We ran r²SCAN on rhombohedral MgPdSn intermetallic (R-3m, #166) and found that its width of the energy window where the principal components of Re ε differ in sign is 0.00 eV, its CIELAB chroma C*ab is 20, its CIE 1976 lightness (L*) is 84, its redness (a*) is -6, its b* value is 19 and its lowest principal plasma energy is 4.24 eV.

When cubic Mo6O3Br8 (Pm-3m, #221) is calculated with r²SCAN, the width of the energy window where the principal components of Re ε differ in sign is 0.00 eV, the CIELAB chroma C*ab is 12, the CIE 1976 lightness (L*) is 61, the redness (a*) is -5, the b* value is -11 and the lowest principal plasma energy is 1.18 eV.

We ran r²SCAN on orthorhombic ScTa2C3 (scandium tantalum carbide) (Immm, #71) and found that its width of the energy window where the principal components of Re ε differ in sign is 0.00 eV, its CIELAB chroma C*ab is 6, its CIE 1976 lightness (L*) is 65, its redness (a*) is -4, its b* value is -4 and its lowest principal plasma energy is 4.73 eV.

We ran r²SCAN on NiCu3Be4 (I4/mmm) and found that its width of the energy window where the principal components of Re ε differ in sign is 0.00 eV, its CIELAB chroma C*ab is 15, its CIE 1976 lightness (L*) is 89, its redness (a*) is 4, its b* value is 15 and its lowest principal plasma energy is 8.28 eV.

When tetragonal Pd2Cu5Be5 intermetallic (P4/mmm, #123) is calculated with r²SCAN, the width of the energy window where the principal components of Re ε differ in sign is 0.00 eV, the CIELAB chroma C*ab is 10, the CIE 1976 lightness (L*) is 90, the redness (a*) is -1, the b* value is 10 and the lowest principal plasma energy is 7.16 eV.

When monoclinic Na3SrNiBi5 intermetallic (P21/m, #11) is calculated with r²SCAN, the width of the energy window where the principal components of Re ε differ in sign is 1.36 eV, the CIELAB chroma C*ab is 9, the CIE 1976 lightness (L*) is 84, the redness (a*) is -1, the b* value is 8 and the lowest principal plasma energy is 1.02 eV.

When Cu4SiPS4 (I-4) is calculated with r²SCAN, the width of the energy window where the principal components of Re ε differ in sign is 0.00 eV, the CIELAB chroma C*ab is 21, the CIE 1976 lightness (L*) is 52, the redness (a*) is 18, the b* value is 10 and the lowest principal plasma energy is 1.56 eV.

When tetragonal CaHfH4 (calcium hafnium hydride) (I41/amd, #141) is calculated with r²SCAN, the width of the energy window where the principal components of Re ε differ in sign is 0.00 eV, the CIELAB chroma C*ab is 18, the CIE 1976 lightness (L*) is 53, the redness (a*) is 18, the b* value is -1 and the lowest principal plasma energy is 3.00 eV.